DFT results

compound  space group  functional  density of states within about 0.2 eV of the Fermi level [states/eV per atom]
Cr3N  P6322  HSE12s  0.639